Computed values

Hf4SSe4Te3 (space group #1), V_Hf⁰ (next to 2 S and 4 Se), 24-site supercell, all Δμ = 0 relative to the elemental phases by r²SCAN+D3(BJ) (remark: doubtful: the cell, or its vacuum, may be too small for this result) -> formation energy 7.14 eV
Hf2Sb3Sn (space group #115), V_Sb⁰ (5-fold site), 24-site supercell, all Δμ = 0 relative to the elemental phases by r²SCAN-L (remark: doubtful: it includes the strain energy of another functional's geometry) -> formation energy 2.34 eV
Zr2Pd9Al (space group P4/mmm), neutral Al-on-Zr antisite, 24-atom cell, from the pure elements by SevenNet-0 (machine-learned potential) -> formation energy 0.77 eV
Ga3In2P4Sb (space group #1), V_In⁰ (site 1 of 2), 30-site supercell, all Δμ = 0 relative to the elemental phases by LDA (remark: doubtful: it includes the strain energy of another functional's geometry) -> formation energy 3.78 eV
CaMg5Y4 (space group P4/mmm), neutral Y-on-Mg antisite (site 2 of 3), 40-atom cell, from the pure elements by MACE-MPA-0 (machine-learned potential) -> formation energy 0.72 eV
Al4CaO8Sr (space group #44), V_O⁰ (site 3 of 3), 42-site supercell, all Δμ = 0 relative to the elemental phases by SevenNet-l3i5 (machine-learned potential) -> formation energy 6.51 eV
Ga2PtRhTi2 (space group #187), V_Ti⁰, 36-site supercell, all Δμ = 0 relative to the elemental phases by GGA-PBEsol -> formation energy 2.36 eV
Al3Rh2Ru (space group #123), Rh_Ru⁰, 24-site supercell, all Δμ = 0 relative to the elemental phases by GGA-PBEsol -> formation energy -1.02 eV